According to r2SCAN meta-GGA, boron trapped by the niobium vacancy in cubic niobium carbide (Fm-3m) (B next to 3 C) (remark: not checked against measurements) has a binding energy of interstitial B to the vacancy (positive if they attract, without zero-point energy) of 3.23 eV and a binding energy of interstitial B to the vacancy (positive if they attract, with zero-point energy) of 3.24 eV.